First-principles data

An O atom (bonded to 2 Ga and 1 Zn; 3.85 Å from the defect) at interstitial H (charge +1; as a hydroxyl; nearest metals Ga at 2.5 Å, Ga at 2.6 Å, In at 2.6 Å, Ga at 2.9 Å and Zn at 3.1 Å) in InGaZnO4 with an amorphous structure was studied in DFT (r2SCAN) (remark: not checked against measurements; a learned potential made the glass; without the cell's charged background, about 0.2 eV higher per unit of positive charge; with the core hole its sign may differ), where its initial-state O 1s binding energy relative to the average for oxygen in the defect-free film equals 0.28 eV and its O 1s binding energy shift in the initial-state approximation, relative to the same atom without the defect equals 0.23 eV.